Calculated properties

Task: estimate the HSE06 result for aluminum monophosphide (P42/mnm).
Answer: calculated energy gap 2.51 eV
Experiment gives AlP (zincblende, F-43m) a band gap of 2.43 eV (300 K, indirect).

Q: What does BSE on r2SCAN give for Ca2(O2)Cl2 (C2/m)?
A: The O K-edge linear dichroism is 15.69 Mb and the BSE core-exciton binding energy of the first O K-edge peak is 4.7 eV.

Task: estimate the the Boltzmann equation for a metal (on r2SCAN's electron-phonon coupling, with PBEsol's spin-orbit correction) result for LuNiSi3 (Cmmm) (spin-orbit: if heavy).
Answer: intrinsic (phonon-limited) resistivity ρ_e-ph at T = 300 K (r²SCAN plus SOC correction, if any) 24.59 μΩ cm, phonon-limited resistivity along the most conductive direction at 300 K 17.00 μΩ cm, electrical resistivity anisotropy ratio (max/min) 4.27, conduction-electron mean free path at 300 K calculated with r2SCAN plus any correction for spin-orbit interaction 8.9 nm, τ_Drude (300 K, r2SCAN, SOC-corrected where applicable) 10.3 fs and r2SCAN resistivity of a square wire of width 8 nm at 300 K, including any spin-orbit correction 30.1 μΩ cm

Q: What does r2SCAN's bands fitted to HSE06's (with spin-orbit coupling) give for KSnSb (P63mc) (temperature: 600, bands: hse06, carriers: electrons, doping: 19)?
A: The HSE06 band gap of the underlying bands, including spin–orbit coupling is 0.65 eV.